Calculated properties

Q: What does DFT (r2SCAN) give for CoVScB6(013) surface in Pmma (nonmagnetic calculation)?
A: The surface energy σ is 2.32 J m⁻².

Task: estimate the DD-RSH-CAM with spin-orbit coupling result for Ga2PSe in P3m1.
Answer: calculated energy gap 1.44 eV